Simulation summary

Q: What does r2SCAN with independent particles and HSE06's gap, where absorption reaches 1 per μm give for K5Th2F13 [Amm2] (gap: HSE06, wavelength: 589, thickness: 500)?
A: The optical absorption edge taken at α = 1 μm⁻¹ is 7.96 eV.